DFT results

Compound  Space group  Case  Functional  Remark  Result
Zn3Mg2O5  Imm2  -  GGA-PBEsol  doubtful  directional harmonic mean hole mass ⟨1/mh*⟩⁻¹ 0.759 m0
Pt4GeSi3  Pm  under 16 GPa pressure  GGA-PBE  -  a 5.554 Å; cell parameter along the b axis 3.561 Å; c-axis length 5.889 Å; D_calc 13.36 g cm⁻³; avg. NN distance rNN 2.419 Å; mean distance between the platinum site and the 10 closest atoms 2.645 Å
Al2SeS  P-6m2  -1.5% biaxial strain in the (0001) plane  PBE+D3(BJ)  -  atomic volume 22.4 A^3/atom
Al4In3P5As2  Cm  under +3.6% shear between [001] and [010]  GGA-PBE  -  electron effective mass 0.11 m0
BiSbSe3  -  freestanding sheet  GGA-PBE  doubtful  E_vac − E_VBM 5.89 eV
ScKN2I2  P4/mbm  -  GGA-PBEsol  -  D_calc 3.415 g cm⁻³; avg. NN distance rNN 2.306 Å; a 8.245 Å; c-axis length 5.235 Å; mean distance between the potassium site and the 2 closest atoms 3.481 Å
AlIn3SbAs3  Pmm2  -  PET-MAD-S 1.6 (machine-learned potential)  -  heat of formation -0.36 eV per atom
B2NP  Cmm2  -  PBE+D3(BJ)  without LO-TO splitting  highest optical phonon frequency at Γ 1241 1/cm
AlNiRuTi  P4mm  -  GGA-PBEsol  -  heat of formation -0.67 eV per atom
Ge7Si5  Cm  under +4.5% shear between [001] and [010]  GGA-PBEsol  -  energy difference ΔE with respect to the unstrained lattice 6.755 meV per atom; shear stress τ 2.213 GPa
InAlSb2  R3m  +4.5% shear strain between [11-20] and [0001]  PET-OMat-S (machine-learned potential)  -  softest optical mode frequency at q = 0 (negative if unstable) 35.92 1/cm
Al5NP4  R3m  -  MACE-MPA-0 (machine-learned potential)  -  heat of formation -0.62 eV per atom